First-principles data

delafossite PtCoO2, Cl incorporated on the O sublattice (Cl_O), 1 in 14 by DFT-r2SCAN -> lattice constant a 2.856 Å, lattice constant c 18.06 Å, mean distance from the doped site to its 4 nearest neighbours 2.103 Å, change in volume per atom 3.985 %
Fe3Co8Ga5 (R-3m) by DFT-r2SCAN -> lattice constant a 4.016 Å, lattice constant c 39.45 Å
wurtzite ZnS by DFT-r2SCAN -> lattice constant a 3.804 Å, lattice constant c 6.246 Å, density 4.134 g/cm³, mean distance to the nearest neighbour 2.333 Å, mean distance from Zn to its 4 nearest neighbours 2.334 Å [observed: a = 3.82, c = 6.238 Å (wurtzite), density 4.09 g/cm³ (wurtzite 2H, X-ray density)]
ScAgSnS4 (Imma), Se substituting for S (next to 1 Ag, 1 Sc and 2 Sn), 1 in 16 by DFT-r2SCAN -> lattice constant a 7.589 Å, lattice constant b 7.662 Å, lattice constant c 10.82 Å, mean distance from the doped site to its 4 nearest neighbours 2.708 Å, change in volume per atom 0.883 %
Fe3Co2Pt7Ni2 (P4/mmm), Al incorporated on the Pt sublattice (Al_Pt) (next to 8 Co and 4 Pt), 14.3% Al by DFT-PBEsol -> lattice constant a 2.691 Å, lattice constant c 24.87 Å, mean distance from the doped site to its 12 nearest neighbours 2.531 Å, change in volume per atom -1.788 %
CoNi6Ge4 (P3m1) by DFT-r2SCAN -> lattice constant a 3.924 Å, lattice constant c 9.944 Å
Sc10Ga3As3 (P-62m), Si incorporated on the Ga sublattice (Si_Ga), 1 in 6 by DFT-r2SCAN -> lattice constant a 7.928 Å, lattice constant c 5.883 Å, mean distance from the doped site to its 11 nearest neighbours 2.982 Å, change in volume per atom -0.528 %
CsAlTe3 (P2_1/c), Rb incorporated on the Cs sublattice (Rb_Cs), 1 in 8 by DFT-HSE06 -> lattice constant a 8.361 Å, lattice constant b 14.08 Å, lattice constant c 7.410 Å, mean distance from the doped site to its 9 nearest neighbours 4.076 Å, change in volume per atom -0.084 %